According to r2SCAN+rVV10//rev-vdW-DF2, SiCl3 adsorbed on Ni-terminated δ-Ni2Si(100) (axes b < a < c) precovered with 2.9 PF3 per nm² (1.05 nm² cell) (remark: the same calculation in rev-vdW-DF2 missed its lab check on clean surfaces) has a formation energy (against HCl(g), SiH4(g) and H2(g)) of -4.21 eV and a change in adsorption energy from the clean surface (positive if weaker) of 0.02 eV. According to DFT-r2SCAN, a near-interface hydrogen interstitial in SiO2/4H-SiC(11-20) (6.8 Å into the 4H-SiC from interface 1, bonded to 1 C + 1 Si at charge +1, bonded to 4 Si at charge -1, Fermi level at the VBM of 4H-SiC, against H2 molecules) (remark: one site in one model; its depth differs with its charge; not checked against measurements) has a formation energy (charge -1) of 3.83 eV.